Calculated properties

When an O atom (neighbours Ga at 1.84 Å (which has 4 O), In at 2.09 Å (5 O), Ga at 2.19 Å (5 O)) in amorphous indium gallium oxide with an atomic In:Ga ratio of 1:1 (quenched, defect-free, sample ID 8, 1 eV broadening applied, energy calibrant: measured ZnO peak) is calculated with LAK with a full core hole on r²SCAN geometries (remark: such values missed their lab check; a learned potential made the glass), the O K-edge XANES peak energy (peak 5 of 5) is 546.8 eV. We ran hybrid DFT (HSE06) on In on Al's site in α-Al2O3 (R-3c) (net spin 1 μB at charge +1 and 0 μB at charge 0) (remark: from an extrapolated curve; such barriers missed their lab check, and real ones can be far lower) and found that its classical activation energy for hole capture at charge 0, from the CC diagram is 0.15 eV and its Marcus-theory energy barrier to hole capture, initial charge 0 is 0.18 eV.